First-principles data

r2SCAN gives BaLa$_2$Sc$_2$O$_7$ (No. 136) an energy spacing of the two uppermost valence bands of 0.00 eV. r²SCAN+rVV10 gives NaIBr (No. 12) an energy spacing of the two uppermost valence bands of 0.57 eV.